First-principles data

TiNiSi4 (R-3m), -4.5% uniaxial strain along [1-100]
functional: PBEsol
average volume per atom: 14.2 Å³/atom

orthorhombic GeNdSi (No. 74), (001)-plane biaxial strain: -4.5%, cell clamped out of plane
functional: r2SCAN
remark: doubtful
average DOS within approximately ±0.2 eV of the Fermi level: 0.744 states/eV per atom
electron spin polarization in an energy window around E_F: 48.77 %

rhombohedral F12Na4SiTi (No. 166)
functional: MACE-MPA-0 (machine-learned potential)
remark: without LO-TO splitting
highest phonon wavenumber at q = 0 (without LO–TO splitting): 760 cm⁻¹

CaCu5-type LaNi5 (No. 191), (0001)-plane biaxial strain: +1.6%, cell clamped out of plane
functional: PET-OMat-S (machine-learned potential)
total energy per atom referenced to zero strain: 6.456 meV atom⁻¹
average in-plane stress (tensile positive): 4.408 GPa

monoclinic HfMoO5 (No. 12), uniaxial strain ∥ [100]: -2.4%
functional: r2SCAN
calculated minimum direct energy gap: 2.420 eV

GaAlP2 (P-4m2), +1.2% biaxial strain in the (110) plane
functional: PBEsol
length of lattice vector a: 3.860 Å
lattice parameter c: 5.515 Å
theoretical density: 3.207 g/cm³
mean NN distance: 2.371 Å
minimum first-shell distance around Al: 2.373 Å
maximum distance from Al to its first-shell neighbors: 2.373 Å

rhombohedral CdS2Zn (No. 160)
functional: PBEsol
elastic modulus C33: 123.3 GPa
elastic modulus C44: 20.60 GPa
ν_H: 0.344
longitudinal acoustic velocity (polycrystalline average): 4.664 km/s
S-wave velocity of the polycrystalline material: 2.277 km/s
Debye characteristic temperature from elastic data: 272.1 K

L10 FePt, +0.5% (001) biaxial strain
functional: LDA
lowest Γ-point phonon frequency excluding acoustic modes (imaginary reported as negative): 169.4 cm⁻¹

rhombohedral HfO6Pb2Ti (No. 160)
functional: HSE06
calculated VBM–CBM gap: 4.11 eV

rhombohedral CCr2N (No. 166), in the ferromagnetic phase
functional: LDA
average DOS within approximately ±0.4 eV of the Fermi level: 0.799 states/eV per atom
electron spin polarization in an energy window around E_F: 40.62 %
largest single-site spin moment (m_max): 1.548 Bohr magnetons

trigonal AlBNP (No. 156)
functional: PBEsol
directional harmonic mean hole mass ⟨1/m_h*⟩⁻¹: 0.393 m_0

monoclinic GeO8Ti2Zr (No. 3)
functional: LDA
remark: doubtful
directional harmonic mean hole mass ⟨1/m_h*⟩⁻¹: 3.537 m_0